{"compound": "FePtAuCu", "space_group": "I4̄m2, #119", "method": "PBEsol", "formation energy [eV/atom]": -0.04}
{"compound": "LiMn₂Rh₃", "space_group": "P4/mmm, #123", "method": "PET-OMat-S (machine-learned potential)", "formation energy [eV/atom]": -0.19}